{"formula": "Cs4BiSbO5", "sg": "Cm", "xc": "optB88-vdW", "remark": "doubtful: the cell and its end members may not have kept one structure", "formation energy referenced to the Cm phases of Cs4Sb2O5 and Cs4Bi2O5 [meV/atom]": -2.579}